Computed values

r2SCAN+rVV10 run on bare W(110), O atom (bonded to 3 W of the surface) of reacted CO2 (split into CO (on W) and O (on W)), coverage 0.88 per nm² (remark: other products may be lower) finished: minimum O–W bond distance to the substrate = 2.04 angstrom, maximum bond length r_max(O–W_surf) = 2.06 angstrom, height h above the top non-H atom of the adsorbate-free slab = 1.2 angstrom